According to PBE0-D3(BJ) on r²SCAN+rVV10 geometries, one Ne atom in amorphous TiSi2O6 (at one cell's bottleneck, in a ring of 3 Ti, 4 Si and 7 O atoms, centred 2.22 Å from the nearest atom of the undisturbed glass, closest contact Ne to O 2.40 Å) (remark: not checked against measurements; a learned potential made the glass) has a gas permeation barrier, taken as the maximum insertion energy along the easiest path through the glass with respect to the free gas of 0.53 eV.
At the rev-vdW-DF2 on r²SCAN+rVV10 geometries level, one CO2 molecule in borosilicate glass with an atomic ratio B:Si = 4:15 (modeled as Si30B8O72) (at one cell's bottleneck, in a ring of 9 Si, 1 B and 10 O atoms, centred 1.81 Å from the nearest atom of the undisturbed glass, closest contact C to O 2.49 Å) (remark: not checked against measurements; the glass is a bond-switching model) shows a gas permeation barrier, taken as the maximum insertion energy along the easiest path through the glass with respect to the free gas of 0.83 eV and a migration barrier from the lowest-energy site to the highest saddle point on the most favorable path through the glass of 1.28 eV.
According to PBE0-D3(BJ) on r²SCAN+rVV10 geometries, one N2 molecule in Nb2O5 in non-crystalline form (at one cell's bottleneck, in a ring of 6 Nb and 6 O atoms, centred 2.14 Å from the nearest atom of the undisturbed glass, closest contact N to O 2.55 Å) (remark: not checked against measurements; a learned potential made the glass; bonds of the glass change) has a gas permeation barrier, taken as the maximum insertion energy along the easiest path through the glass with respect to the free gas of 0.82 eV and a migration barrier from the lowest-energy site to the highest saddle point on the most favorable path through the glass of 1.19 eV.
According to r²SCAN+rVV10, one He atom in WO3 in non-crystalline form (bottleneck of one cell, d(center–nearest atom) = 4.13 Å in the unperturbed host, guest–host d_min = 4.14 Å for He···O) (remark: not checked against measurements; a learned potential made the glass; its cells are open ones, with large voids; the barrier is only a lower bound for its path; a lower path may be missing; the top is approximate, as no saddle converged) has a gas permeation barrier, taken as the maximum insertion energy along the easiest path through the glass with respect to the free gas of -0.01 eV, a migration barrier from the lowest-energy site to the highest saddle point on the most favorable path through the glass of 0.01 eV and a change in the permeation barrier due to zero-point motion of 0.01 eV.
According to rev-vdW-DF2 on r²SCAN+rVV10 geometries, one Ar atom in amorphous Ga2O3 (at one cell's bottleneck, in a ring of 5 Ga and 5 O atoms, centred 1.67 Å from the nearest atom of the undisturbed glass, closest contact Ar to O 2.36 Å) (remark: not checked against measurements; a learned potential made the glass; bonds of the glass change; a lower path may be missing; the top is approximate, as no saddle converged) has a gas permeation barrier, taken as the maximum insertion energy along the easiest path through the glass with respect to the free gas of 4.95 eV and a migration barrier from the lowest-energy site to the highest saddle point on the most favorable path through the glass of 4.57 eV.
According to r²SCAN+rVV10, one Cl2 molecule in GeS2 in non-crystalline form (bottleneck of one cell, d(center–nearest atom) = 1.77 Å in the unperturbed host, guest–host d_min = 3.04 Å for Cl···S) (remark: not checked against measurements; a learned potential made the glass; for the intact gas, which may also react with the glass; the gas reacts beyond the saddle; the barrier is only a lower bound for its path) has a gas permeation barrier, taken as the maximum insertion energy along the easiest path through the glass with respect to the free gas of 0.45 eV, a migration barrier from the lowest-energy site to the highest saddle point on the most favorable path through the glass of 0.92 eV and a change in the permeation barrier due to zero-point motion of 0.02 eV.
At the PBE0-D3(BJ) on r²SCAN+rVV10 geometries level, one NO molecule in porous organosilicate glass (SiCOH) with two methyl groups to three Si (modelled as Si27C18O45H54) (at one cell's bottleneck, centred 3.03 Å from the nearest atom of the undisturbed glass, closest contact O to H 2.99 Å) (remark: not checked against measurements; the glass is a bond-switching model; the search can miss sites where the gas takes an electron or reacts; a lower path may be missing; the top is approximate, as no saddle converged) shows a gas permeation barrier, taken as the maximum insertion energy along the easiest path through the glass with respect to the free gas of -0.11 eV and a migration barrier from the lowest-energy site to the highest saddle point on the most favorable path through the glass of 0.09 eV.
According to r²SCAN+rVV10, one NO molecule in amorphous SiBCN with 8 at.% H (Si28B24N54C8H10 model) (remark: not checked against measurements; the glass is a bond-switching model; the search can miss sites where the gas takes an electron or reacts; for the intact gas, which may also react with the glass; may be too low, as a cell with no path isn't counted; in some cells what the saddle joins is unconfirmed, or the barrier is only a lower bound for its path, or the top is approximate, as no saddle converged) has a median Ea for permeation (highest transition state on the easiest route through the glass vs. the free gas, n = 4 cells) of 0.70 eV and a permeation barrier including zero-point energy, from the gas phase to the top of the easiest path through the glass (median over 4 cells) of 0.75 eV.
At the r²SCAN+rVV10 level, one N2 molecule in amorphous InGaZnO4 (at one cell's bottleneck, in a ring of 4 In, 2 Zn and 6 O atoms, centred 1.84 Å from the nearest atom of the undisturbed glass, closest contact N to Zn 2.06 Å) (remark: not checked against measurements; a learned potential made the glass; bonds of the glass change; a lower path may be missing) shows a gas permeation barrier, taken as the maximum insertion energy along the easiest path through the glass with respect to the free gas of 3.77 eV, a migration barrier from the lowest-energy site to the highest saddle point on the most favorable path through the glass of 2.77 eV and a change in the permeation barrier due to zero-point motion of 0.07 eV.
According to r²SCAN+rVV10, one He atom in Sc2O3 in non-crystalline form (at one cell's bottleneck, in a ring of 3 Sc and 3 O atoms, centred 1.82 Å from the nearest atom of the undisturbed glass, closest contact He to O 2.01 Å) (remark: not checked against measurements; a learned potential made the glass) has a gas permeation barrier, taken as the maximum insertion energy along the easiest path through the glass with respect to the free gas of 1.69 eV, a migration barrier from the lowest-energy site to the highest saddle point on the most favorable path through the glass of 1.07 eV and a change in the permeation barrier due to zero-point motion of 0.09 eV.
At the PBE0-D3(BJ) on r²SCAN+rVV10 geometries level, one H2 molecule in amorphous ZnSnO3 (at one cell's bottleneck, centred 1.66 Å from the nearest atom of the undisturbed glass, closest contact H to O 1.68 Å) (remark: not checked against measurements; a learned potential made the glass; for the intact gas, which may also react with the glass; the gas reacts beyond the saddle; the energy may include a settling of the glass; a lower path may be missing) shows a gas permeation barrier, taken as the maximum insertion energy along the easiest path through the glass with respect to the free gas of 1.76 eV.
At the rev-vdW-DF2 on r²SCAN+rVV10 geometries level, one Kr atom in hydrogenated amorphous silicon, with 10% H (modelled as H12Si108) (at one cell's bottleneck, in a ring of 16 Si atoms, centred 1.36 Å from the nearest atom of the undisturbed glass, closest contact Kr to H 2.31 Å) (remark: not checked against measurements; a learned potential made the glass) shows a gas permeation barrier, taken as the maximum insertion energy along the easiest path through the glass with respect to the free gas of 2.33 eV and a migration barrier from the lowest-energy site to the highest saddle point on the most favorable path through the glass of 2.03 eV.